Q: What does DD-PBE0 on HSE06 geometries give for a nearest-neighbor Ge_Si–F_i pair in α-quartz silica (charge 0, spin 1/2, about C1 symmetry, nucleus: F with 1 Ge at 1.82 Å and 1 O at 2.02 Å, part of the defect, 2.02 Å from the atom with the most spin) (remark: HSE06, which gave the structure, may spread the hole too far)?
A: The Fermi contact hyperfine constant for ¹⁹F is 369 MHz, the ¹⁹F axial hyperfine parameter (A∥ − a_iso)/2 is 407 MHz and the local spin population from Voronoi analysis is 0.192 electrons.